BiLaO6Sr2 [P21/c] was studied in r²SCAN+rVV10, where its density equals 6.54 g/cm³, its energy above competing phases equals -16 meV/atom and its cohesive energy equals 5.43 eV/atom.
Interstitial P (P_i) in β-aluminum titanate was studied in the study of a defect in HSE06 (with r²SCAN's lattice and size correction), where its defect's donor level by HSE06, below the conduction-band bottom equals 0.91 eV and its defect's deepest level by HSE06, from the nearer band edge equals 2.22 eV.
Within r²SCAN+rVV10, InIrLu2 [P4/mmm] is found to have an energy of formation of -0.80 eV/atom.
CdY2 [I4/mmm] was studied in r²SCAN+rVV10, where its net moment equals 0.00 μB/atom.
La3InBr3 [Pm-3m] was studied in r²SCAN+rVV10, where its energy of formation equals -1.54 eV/atom.
O24Pb7RaTi4Zr4 [Fmm2] was studied in r²SCANh, where its energy of formation equals -2.72 eV/atom.
a (1 0 -2)-oriented O15P4Ta2 surface [P21] was studied in r²SCAN, where its surface energy equals 0.85 J/m2.
Within HSE, Gd3O6Y [R-3] is found to have a calculated least direct gap of 5.52 eV and a calculated band gap with spin-orbit coupling of 5.51 eV.
Ag2BaSn2 [I4/mmm] was studied in r²SCAN, where its energy of formation equals -0.43 eV/atom.
a (0 6 1)-oriented Cu2La2Sn surface [Cmmm] was studied in r²SCAN, where its work function equals 3.17 eV.
Hg3Te2Se [Cc] was studied in r²SCAN+rVV10, where its density equals 7.91 g/cm³, its energy above competing phases equals 13 meV/atom, its cohesive energy equals 1.84 eV/atom and its states at Fermi level equals 0.01 per eV per atom.
Within r²SCAN+rVV10, averaged at 300 K, LuO3Y [Pnma] is found to have a mean hole mass of 1.57 mₑ.
Within band alignment (HSE06, as a correction to r²SCAN+U+rVV10), the (121) surface of YMoO3 [Pnma] (remark: about 0.6 eV more on a face of like energy) is found to have a barrier for electrons from GaAs by HSE06 at the most stable face of 1.92 eV.
As2CaO6 [P-31m] was studied in HSE06 with spin-orbit coupling where it matters, over all directions, where its mean electron mass equals 0.47 m_e.
CuHfKS3 [Cmcm] was studied in r²SCAN, where its density equals 4.90 g/cm³, its energy above competing phases equals -74 meV/atom and its cohesive energy equals 4.81 eV/atom.
The (01-12) surface of AcGaN [R-3m] was studied in r²SCAN, where its work function equals 2.48 eV.
Measurements on In0.5Al0.5N (alloy, wurtzite, P63mc) find an optical gap of 2.56 eV (film, sputtered on sapphire, degenerate n-type 10^20-10^21 cm-3, Burstein-Moss shifted). Within HSE, ordered In0.5Al0.5N [Pmc21] is found to have a calculated least direct gap of 2.54 eV.
a (01-18)-oriented LaMg6Y surface [R-3m] was studied in RPBE, where its adsorption energy of O by RPBE equals -2.33 eV.
Within RPBE, a (11-20)-oriented Co3Fe2Ge surface [P-3m1] is found to have a surface energy of 1.68 J/m2.
Within r²SCAN, a (1 0 1)-oriented B2CeRu2 surface [Fddd] is found to have a surface energy of 1.95 J/m2.
As measured, Bi2Se3 (R-3m) has a band gap of 0.3 eV (rhombohedral, single crystal). Within HSE06 with spin-orbit coupling, rhombohedral bismuth selenide is found to have a calculated band gap of 0.09 eV.
Within DD-RSH-CAM with spin-orbit coupling, Al2SiTe [P-4m2] is found to have a calculated band gap of 0.88 eV.
Within r²SCAN, Lu12O28OsTa3 [C2] is found to have a volume of 12.7 Å³/atom.
Within derived from HSE06, and from the study of self-trapping (r²SCAN, with the carrier's self-interaction removed), with any spin-orbit correction, zirconium silicate [I41/amd] is found to have a calculated band gap, with any spin-orbit shift, less the depth of the self-trapped electron's level of 5.14 eV.
Within r²SCAN+rVV10, lithium zinc germanate [Pc] is found to have a bulk modulus of 94 GPa.
YAlN2 [Pmc21] was studied in r²SCAN, where its volume equals 13.8 Å³/atom.
GeIn2N4Zn [I-42m] was studied in r²SCAN (on a learned potential's structures, which DFT didn't relax again where its forces were small, with any size correction from that potential's own relaxations), where its migration barrier for interstitial Cu along the easiest path equals 1.303 eV.
Ag2CdGeTe3Se [Cm] was studied in the study of doping limits (r²SCAN+rVV10, against HSE06's band edges), where its n-type doping limit below the conduction-band bottom equals 0.24 eV, its p-type doping limit above the valence-band top equals 0.07 eV and its higher doping limit equals 0.24 eV.
LiGe3P3 [Pbam] was studied in r²SCAN, where its volume equals 20.6 Å³/atom.
Within r²SCAN+rVV10, Hf2Zr2N3 [C2/m] is found to have a bulk modulus of 224 GPa.
zinc orthostannate [P4122] was studied in HSEsol, where its calculated band gap equals 3.32 eV.
CdCuGaS3 [Cm] was studied in r²SCAN, where its volume equals 20.6 Å³/atom.